First-principles data

[LDA] YPd2Bi [P4/mmm]: DOS within ~0.4 eV of EF = 0.537 states/eV per atom
[vdW-DF-C09] FeInMn7Nb3 [P3m1, #156]: DOS within ~0.4 eV of EF = 1.249 states/eV per atom
[HISS] AgInSeTe [R3m, #160], arsenic on the tellurium site, 1 of 7 replaced: DOS within ~0.4 eV of EF = 0.179 states/eV per atom
[HISS] RhNi5In3Sn3 [Pmm2]: DOS within ~0.4 eV of EF = 0.327 states/eV per atom